First-principles data

Within PBEsol, a sheet of NbW2S5Se (-1.5% uniaxial strain along a shortest lattice vector) is found to have an electronic DOS in a window of about ±0.2 eV centered on the Fermi energy of 0.390 states/eV per atom.